DFT results

Calculations on the reaction Si(CH3)(OC(CH3)(CHC(CH3)(O)))* → acac* + SiCH3* on Cu(111) (acac: acetylacetonate) with RPBE//rev-vdW-DF2 (remark: not checked against measurements) yield a ΔE$_r$ (each adsorbed species calculated separately) of 0.42 eV.

With r²SCAN+rVV10//rev-vdW-DF2, we obtain for the reaction CH2C(CH)N* + O* → CHC(CH)N* + OH* on Mo(111) (remark: not checked against measurements) a ΔE$_r$ (each adsorbed species calculated separately) of 0.38 eV.

Calculations on *Al(CH$_3$)Cl → *Al(CH$_3$) + *Cl over Rh(211) with RPBE//rev-vdW-DF2 (remark: this method puts whole depositions too far uphill) yield a ΔE$_r$ (each adsorbed species calculated separately) of -0.67 eV.

Calculations on the reaction star-C4* → CCC* + C* on Si-terminated C54-TiSi2(111) (star-C4: three bare carbon atoms around a fourth) with r²SCAN+rVV10//rev-vdW-DF2 (remark: not checked against measurements; the surface itself rearranges) yield a ΔE$_r$ (each adsorbed species calculated separately) of 0.10 eV.

Calculations on the reaction Al(CH2CHCH2)(N(CH3)2)* → Al(N(CH3)2)* + CH2CHCH2* on Al/Ir-terminated IrAl(110) with rev-vdW-DF2 (remark: this method puts whole depositions too far uphill) yield a ΔE$_r$ (each adsorbed species calculated separately) of -0.38 eV.

Calculations on the reaction CCHCHCHC* → CHCHCHC* + C* on Ni/Si-terminated NiSi(010) (axes b < a < c) with RPBE//rev-vdW-DF2 (remark: not checked against measurements; the surface itself rearranges) yield a ΔE$_r$ (each adsorbed species calculated separately) of -0.20 eV.

Calculations on the reaction cyclo[CCCH2CH2CCHCH2CH]* → cyclo[CCCH2CH2CCCH2CH]* + H* on Ru(0001) with optB88-vdW//rev-vdW-DF2 (remark: not checked against measurements) yield a ΔE$_r$ (each adsorbed species calculated separately) of -0.32 eV.

With optB88-vdW//rev-vdW-DF2, we obtain for the reaction AlH2(acac)* → AlH2* + acac* on Al/Ni-terminated NiAl(110) (acac: acetylacetonate) (remark: this method puts whole depositions too far uphill) a ΔE$_r$ (each adsorbed species calculated separately) of 0.98 eV.

Calculations on the reaction Si-OH + HF → Si-F + H2O of one molecule with one Si-OH bond in amorphous SiO2 with one OH group to six Si (modelled as Si36O75H6) (at one 1.61 Å bond picked as typical, with the attacked Si bonded to 4 O, and the leaving O to 1 H and 1 Si at an angle of 127° to the bond) with PBE0-D3(BJ) on r²SCAN+rVV10 geometries (remark: the same calculation in r2SCAN+rVV10 missed its lab check on reaction energies; the glass is a bond-switching model) yield a ΔE$_r$ (free gas + empty glass → reacted glass + free gaseous byproduct, < 0 if favorable) of -0.25 eV.

With RPBE//rev-vdW-DF2, we obtain for bond cleavage in CH$_3$C* yielding CH$_2$C* and H* on the Mo/N-terminated (001) facet of β-phase Mo$_2$N (remark: not checked against measurements) a ΔE$_r$ (each adsorbed species calculated separately) of -0.11 eV.

With RPBE//r²SCAN+rVV10, we obtain for the reaction Al (adatom) + Ga (top layer) → Al (top layer) + Ga (adatom) (an adatom's exchange into the top layer) on GaN(10$\bar{1}$0) clean surface (surface supercell of 1.32 nm²) (remark: not checked against measurements) an energy change of the reaction of -1.74 eV.

With rev-vdW-DF2//r²SCAN+rVV10, we obtain for the reaction N-H* + LaCp3 → N-La(C5H5)2* + CpH (LaCp3 = tris(cyclopentadienyl)lanthanum) on amorphous Si$_3$N$_4$ with 4.3×10¹⁴ cm⁻² NH$_2$ and 4.3×10¹⁴ cm⁻² NH (supercell area of 1.16 nm²) (remark: not checked against measurements; its edge-sharing tetrahedra may be unusually reactive; one patch of a glass that a learned potential made; the slab has a lower form) a reaction energy from the separated reactants to the adsorbed products of -0.73 eV, a ΔE, separated reactants → separated products of -0.24 eV and an E$_{des}$ of the gaseous product of 0.49 eV.